Computed values

As at the Fe position in B2 CoFe (space group Pm-3m) (1 in 16) was studied in PBEsol+DMFT, where its largest long-lived d-shell local moment in the paramagnetic state equals 2.466 μB and its largest equal-time local magnetic moment of any d shell equals 2.712 μB. Rh2Pt3 (space group I4/mmm) was studied in PBEsol+DMFT, where its largest long-lived d-shell local moment in the paramagnetic state equals 0.223 μB, its largest equal-time local magnetic moment of any d shell equals 1.305 μB and its quasiparticle mass enhancement equals 1.142. Within PBEsol+DMFT, CrMoFe8Rh2 (space group P-4m2) is found to have a largest long-lived d-shell local moment in the paramagnetic state of 3.393 μB and a largest equal-time local magnetic moment of any d shell of 3.721 μB. Within PBEsol+DMFT, Zr4Ni4LiAg (space group P4/m) is found to have a largest long-lived d-shell local moment in the paramagnetic state of 0.034 μB, a largest equal-time local magnetic moment of any d shell of 1.036 μB and a quasiparticle mass enhancement of 1.068. Within PBEsol+DMFT, Zr4VCN4 (space group P1) is found to have a largest long-lived d-shell local moment in the paramagnetic state of 0.407 μB and a largest equal-time local magnetic moment of any d shell of 1.842 μB. Ti3InAl2 (space group P4/mmm) was studied in PBEsol+DMFT, where its largest long-lived d-shell local moment in the paramagnetic state equals 0.329 μB and its largest equal-time local magnetic moment of any d shell equals 1.667 μB. Within PBEsol+DMFT, Pd substituting for Ga in α-AgGaO2 (space group R-3m) (1 in 7) is found to have a largest long-lived d-shell local moment in the paramagnetic state of 0.747 μB and a largest equal-time local magnetic moment of any d shell of 1.198 μB. Within PBEsol+DMFT, Hg substituting for Al (site 3 of 3) in Co2NiAl5 (space group R-3m) (5% Hg) is found to have a largest long-lived d-shell local moment in the paramagnetic state of 0.835 μB and a largest equal-time local magnetic moment of any d shell of 1.589 μB. The (11-20) surface of MgTi4InN2 (space group P-6m2) (4.6 Å film) was studied in PBEsol+DMFT, where its largest long-lived d-shell local moment in the paramagnetic state equals 0.194 μB, its largest equal-time local magnetic moment of any d shell equals 1.586 μB and its quasiparticle mass enhancement equals 1.225. Within PBEsol+DMFT, Fe5Ir6Ga (space group C2/m) (remark: not the ground state) is found to have a largest long-lived d-shell local moment in the paramagnetic state of 1.663 μB, a largest equal-time local magnetic moment of any d shell of 2.313 μB and a quasiparticle mass enhancement of 2.360. Within PBEsol+DMFT, Ni6InSb (space group P4/mmm) is found to have a largest long-lived d-shell local moment in the paramagnetic state of 0.142 μB and a largest equal-time local magnetic moment of any d shell of 0.999 μB. S at the N position in Mn3SnN (space group Pm-3m) (1 in 7) was studied in PBEsol+DMFT, where its largest long-lived d-shell local moment in the paramagnetic state equals 1.486 μB and its largest equal-time local magnetic moment of any d shell equals 2.419 μB. Within PBEsol+DMFT, FeCu2Co2Pt4 (space group Cm) is found to have a largest long-lived d-shell local moment in the paramagnetic state of 2.700 μB and a largest equal-time local magnetic moment of any d shell of 2.884 μB. Within PBEsol+DMFT, NiTeO4 (space group P-1) is found to have a largest long-lived d-shell local moment in the paramagnetic state of 1.858 μB and a largest equal-time local magnetic moment of any d shell of 1.900 μB. Sn at the In position in MnCo2InN (space group P2/m) (1 in 6) was studied in PBEsol+DMFT (remark: not the ground state), where its largest long-lived d-shell local moment in the paramagnetic state equals 2.970 μB and its largest equal-time local magnetic moment of any d shell equals 3.251 μB. Within PBEsol+DMFT, a neutral Mn vacancy (site 1 of 2) in YMn2Si (space group R3m) (32-atom cell) is found to have a largest long-lived d-shell local moment in the paramagnetic state of 0.723 μB and a largest equal-time local magnetic moment of any d shell of 2.126 μB. double perovskite LiLa2RuO6 was studied in PBEsol+DMFT (remark: not the ground state), where its largest long-lived d-shell local moment in the paramagnetic state equals 2.320 μB and its largest equal-time local magnetic moment of any d shell equals 2.644 μB. Ni at the Cu position in spinel GeCu2O4 (1 in 8) was studied in PBEsol+DMFT (remark: not the ground state), where its largest long-lived d-shell local moment in the paramagnetic state equals 1.866 μB and its largest equal-time local magnetic moment of any d shell equals 1.901 μB. Bi substituting for Ge in Cu2Sb-type MnAlGe (space group P4/nmm) (1 in 8) was studied in PBEsol+DMFT, where its largest long-lived d-shell local moment in the paramagnetic state equals 2.309 μB and its largest equal-time local magnetic moment of any d shell equals 2.817 μB. Ti4AlN2O (space group Amm2) was studied in PBEsol+DMFT, where its largest long-lived d-shell local moment in the paramagnetic state equals 0.158 μB, its largest equal-time local magnetic moment of any d shell equals 1.530 μB and its quasiparticle mass enhancement equals 1.217. CuAl2-type iron digermanide was studied in PBEsol+DMFT, where its largest long-lived d-shell local moment in the paramagnetic state equals 0.773 μB and its largest equal-time local magnetic moment of any d shell equals 1.822 μB. HfMoGe (space group Pnma) was studied in PBEsol+DMFT, where its largest long-lived d-shell local moment in the paramagnetic state equals 0.046 μB, its largest equal-time local magnetic moment of any d shell equals 1.727 μB and its quasiparticle mass enhancement equals 1.064. Pd at the Mo position in scheelite-type calcium molybdate (1 in 4) was studied in PBEsol+DMFT, where its largest long-lived d-shell local moment in the paramagnetic state equals 0.000 μB and its largest equal-time local magnetic moment of any d shell equals 1.287 μB. Within PBEsol+DMFT, Pt2Ni (space group I41/amd) is found to have a largest long-lived d-shell local moment in the paramagnetic state of 0.404 μB, a largest equal-time local magnetic moment of any d shell of 1.067 μB and a quasiparticle mass enhancement of 1.604.